formula & symmetry & system & theory & BSE refractive index at 589 nm \\
\hline
ScAlN2 & R-3m, No. 166 & external pressure of 4 GPa & HSE06+BSE & 2.838 \\